Computed values

When B1 silicon carbide is calculated with r2SCAN (remark: doubtful: it includes the strain energy of another functional's geometry), the energy relative to the P3m1 structure is 834.1 meV/atom.